Simulation summary

When TlWBr6 (thallium tungsten bromide) (C2/c) is calculated with r²SCAN+U+rVV10, the Curie Weiss temperature is 6.7 K.